Simulation summary

According to DFT (r2SCAN), TiRh2Cd (P4/mmm) has a volume-normalized absorption cross section of a small nanosphere in water (400–700 nm) of 11 μm²/μm³ and a volume-normalized absorption cross section of a small nanosphere in water (700–1350 nm) of 3.6 μm²/μm³.
According to DFT (r2SCAN), La5RhZn4 (P4/mmm) has a volume-normalized absorption cross section of a small nanosphere in water (400–700 nm) of 19 μm²/μm³ and a volume-normalized absorption cross section of a small nanosphere in water (700–1350 nm) of 5.3 μm²/μm³.
At the DFT (r2SCAN) level, RhPt2Cu (Cmmm) shows a volume-normalized absorption cross section of a small nanosphere in water (400–700 nm) of 12 μm²/μm³ and a volume-normalized absorption cross section of a small nanosphere in water (700–1350 nm) of 2.1 μm²/μm³.
According to DFT (r2SCAN), CaMgZnIn (F-43m) has a volume-normalized absorption cross section of a small nanosphere in water (400–700 nm) of 20 μm²/μm³ and a volume-normalized absorption cross section of a small nanosphere in water (700–1350 nm) of 2.9 μm²/μm³.
According to DFT (r2SCAN), Sr2Pt3AgGe4 (P-4m2) has a volume-normalized absorption cross section of a small nanosphere in water (400–700 nm) of 30 μm²/μm³ and a volume-normalized absorption cross section of a small nanosphere in water (700–1350 nm) of 5.4 μm²/μm³.
According to DFT (r2SCAN), Y3Au7Sn3 (P63/m) has a volume-normalized absorption cross section of a small nanosphere in water (400–700 nm) of 15 μm²/μm³ and a volume-normalized absorption cross section of a small nanosphere in water (700–1350 nm) of 5.1 μm²/μm³.
At the DFT (r2SCAN) level, Na2AuSn3 (P63/mmc) shows a volume-normalized absorption cross section of a small nanosphere in water (400–700 nm) of 9.4 μm²/μm³ and a volume-normalized absorption cross section of a small nanosphere in water (700–1350 nm) of 2.6 μm²/μm³.
According to DFT (r2SCAN), YPt4Au8 (I4/mmm) has a volume-normalized absorption cross section of a small nanosphere in water (400–700 nm) of 18 μm²/μm³ and a volume-normalized absorption cross section of a small nanosphere in water (700–1350 nm) of 5.5 μm²/μm³.
According to DFT (r2SCAN), Sr2Pd4Sn3Sb (P-4m2) has a volume-normalized absorption cross section of a small nanosphere in water (400–700 nm) of 34 μm²/μm³ and a volume-normalized absorption cross section of a small nanosphere in water (700–1350 nm) of 4.3 μm²/μm³.
According to DFT (r2SCAN), SrScIn (P4/nmm) has a volume-normalized absorption cross section of a small nanosphere in water (400–700 nm) of 21 μm²/μm³ and a volume-normalized absorption cross section of a small nanosphere in water (700–1350 nm) of 6.2 μm²/μm³.
According to DFT (r2SCAN), Sr5Mg4In (P4/mmm) has a volume-normalized absorption cross section of a small nanosphere in water (400–700 nm) of 34 μm²/μm³ and a volume-normalized absorption cross section of a small nanosphere in water (700–1350 nm) of 9.1 μm²/μm³.
At the DFT (r2SCAN) level, Ca2ZnAl2 (C2/m) shows a volume-normalized absorption cross section of a small nanosphere in water (400–700 nm) of 21 μm²/μm³ and a volume-normalized absorption cross section of a small nanosphere in water (700–1350 nm) of 5.6 μm²/μm³.